Calculated properties

According to revPBE, Cl3 Zr1 in P63/mcm, hexagonal (remark: it relaxed far from the starting structure) has a spin magnetic moment of Zr of 0.00 μ_B.